DFT results

2H-aluminium nitride, (Y$_{\mathrm{Al}}$ + B$_{\mathrm{Al}}$) complex, charge +1, spin 1/2, about Cs symmetry, nucleus: Al with 4 N at 1.87 to 1.94 Å, 1.94 Å from the atom with the most spin by hybrid DFT (HSE06) (remark: the isotropic part lacks core polarization) => ²⁷Al isotropic hyperfine coupling constant -22.9 MHz, axial part b of the aluminum-27 hyperfine interaction (A∥ = A$_{iso}$ + 2b) 0.90 MHz